CuH<sub>2</sub>AsO<sub>4</sub> in Pna2<sub>1</sub>, no. 33, neutral missing H atom (v<sub>H</sub>) (site 1 of 2), 32-atom cell, from the pure elements by r²SCAN+D4 (remark: doubtful: it includes the strain energy of another functional's geometry) -> E<sub>f</sub> 0.8 eV